Computed values

| Crystal | Symmetry | Case | Theory | Result |
|---|---|---|---|---|
| BaCdOPo | P6_3mc | neutral polonium monovacancy, simulation box of 32 atoms | PBEsol | computed gap between filled and empty levels 0.158 eV |
| TaMn2Cr3 | Amm2 | - | PET-OMat-S (machine-learned potential) | energy of formation 0.00 eV per atom |
| Zr(110) slab | Fm-3m | film thickness 4.7 Å | PBEsol+SOC | density of states within about 0.2 eV of the Fermi level 1.567 states/eV per atom |
| GaAl3P3As | P3m1 | (11-20) surface, 3.9 Å film | HISS | computed smallest direct gap 3.324 eV |
| PtAu4Ag(010) slab | Cmc2_1 | film thickness 22.1 Å | PBEsol | density of states within about 0.2 eV of the Fermi level 0.366 states/eV per atom |
| Li2H6PtO6 | P-3 | - | MACE-MPA-0+D3(BJ) (machine-learned potential) | energy of formation -1.33 eV per atom |
| Sc4GeO8(100) slab | C2/m | film thickness 10.1 Å | HSE06 | computed smallest direct gap 5.770 eV |
| HfTaSi | - | (001) surface slab, ≈7-Å-thick layer with the outermost Hf substituted by Nb, indices in the ordered crystal's lattice basis | WC | density of states within about 0.2 eV of the Fermi level 0.571 states/eV per atom |